Computed values

HSE06 gives HgCs2S2 (C2/m, No. 12) a calculated band-gap energy of 3.15 eV. r2SCAN predicts that Fe32AsS31 (P4mm, No. 99) has a calculated band-gap energy of 0.17 eV. HSE06 predicts that YbBeF4 (Pnna) has a calculated band-gap energy of 3.11 eV. r2SCAN gives SnCa3O4 (R3m, No. 160) a calculated band-gap energy of 1.80 eV.